Calculated properties

r2SCAN+D3(BJ) run on Al₂Te₅ (Cmc2₁, orthorhombic), under biaxial strain of +2% in the (001) plane finished: volume = 34 Å³/atom